Computed values

crystal	symmetry	case	functional	max. long-lived d moment (PM state) [μ_B]	largest instantaneous d-shell magnetic moment [μ_B]
Mo2Ga2C	P63/mmc	O substituting for C, 12.5% O	PBEsol+DMFT	0.107	1.756